Computed values

- non-crystalline In-Ga oxide of metal composition In:Ga = 1:5, O atom (bonded to 2 Ga; to 1 In and 2 Ga without the defect; 2.03 Å from the defect) at an O vacancy (charge +2; the missing O was bonded to 1 In and 2 Ga; nearest metals Ga at 2.1 Å, Ga at 2.3 Å, In at 2.4 Å, Ga at 3.1 Å and Ga at 3.2 Å): DFT (r2SCAN) (remark: such values missed their lab check; a learned potential made the glass; includes a lasting rearrangement of the glass) ¹⁷O quadrupole coupling C_Q (eQV_zz/h) 4.06 MHz, quadrupolar asymmetry 0.81
- amorphous In-Ga oxide (In:Ga = 1:1), O atom (bonded to 3 In; 2.89 Å from the defect) at an O vacancy (charge +2; the missing O was bonded to 3 In and 1 Ga; nearest metals In at 2.4 Å, In at 2.5 Å, Ga at 2.7 Å, In at 2.7 Å and Ga at 3.2 Å): HSE06 on r2SCAN geometries (remark: such values missed their lab check; a learned potential made the glass; the structure isn't a minimum in HSE06) ¹⁷O quadrupole coupling C_Q (eQV_zz/h) 5.49 MHz
- a-InGaZnO (In:Ga:Zn = 1:4:1), O atom (bonded to 1 In and 2 Ga; 3.55 Å from the defect) at an O vacancy with one H 2.6 Å away (charge -1; as H on metal; the missing O was bonded to 1 In and 2 Ga; the metals nearest to the vacant site are Ga at 1.4 Å, In at 1.9 Å, Ga at 2.1 Å, Zn at 3.1 Å and Ga at 3.4 Å): DFT (r2SCAN) (remark: such values missed their lab check; a learned potential made the glass; metals trap two of the electrons, and in HSE06 such forms are almost never as stable as charge +1) ¹⁷O quadrupole coupling C_Q (eQV_zz/h) 5.40 MHz, quadrupolar asymmetry 0.19
- non-crystalline Ga-Zn oxide of metal composition Ga:Zn = 2:1, O atom (bonded to 2 Ga and 1 Zn; 2.79 Å from the defect) at an O vacancy (charge +2; the missing O was bonded to 2 Ga and 1 Zn; nearest metals Zn at 1.9 Å, Ga at 1.9 Å, Ga at 3.0 Å, Zn at 3.3 Å and Ga at 3.5 Å): DFT (r2SCAN) (remark: such values missed their lab check; a learned potential made the glass) ¹⁷O quadrupole coupling C_Q (eQV_zz/h) 5.11 MHz, quadrupolar asymmetry 0.25
- amorphous In-Ga-Zn oxide (In:Ga:Zn = 2:3:1), O atom (bonded to 3 Ga; 3.49 Å from the defect) at an O vacancy holding one H (charge -1; as H on metal; the missing O was bonded to 1 In, 2 Ga and 1 Zn; nearest metals In at 1.6 Å, Ga at 2.0 Å, Ga at 2.1 Å, Zn at 2.7 Å and Ga at 3.5 Å): LAK on r2SCAN geometries (remark: such values missed their lab check; a learned potential made the glass; it may ionize in a larger cell; metals trap two of the electrons, and in HSE06 such forms are almost never as stable as charge +1) ¹⁷O quadrupole coupling C_Q (eQV_zz/h) 4.61 MHz
- non-crystalline Ga-Zn oxide of metal composition Ga:Zn = 1:1, O atom (bonded to 2 Ga and 1 Zn; 2.67 Å from the defect) at an O vacancy (charge 0; the missing O was bonded to 1 Ga and 3 Zn; nearest metals Zn at 1.5 Å, Zn at 1.6 Å, Zn at 1.9 Å, Ga at 1.9 Å and Zn at 3.7 Å): LAK on r2SCAN geometries (remark: such values missed their lab check; a learned potential made the glass) ¹⁷O quadrupole coupling C_Q (eQV_zz/h) 4.56 MHz
- a-InGaZnO (In:Ga:Zn = 3:1:1), O atom (bonded to 2 In, 1 Ga and 1 Zn; 3.47 Å from the defect) at an O vacancy holding two H (charge +2; as one H on metal and a hydroxyl; the missing O was bonded to 4 In; nearest metals In at 2.1 Å, In at 2.5 Å, In at 2.6 Å, In at 3.1 Å and In at 3.7 Å): HSE06 on r2SCAN geometries (remark: such values missed their lab check; a learned potential made the glass) ¹⁷O quadrupole coupling C_Q (eQV_zz/h) 2.57 MHz